Simulation summary

Task: estimate the r2SCAN with spin–orbit coupling result for Hg2OCl in C2/c.
Answer: intrinsic carrier concentration n_i at T = 900 K 9.4e+14 cm⁻³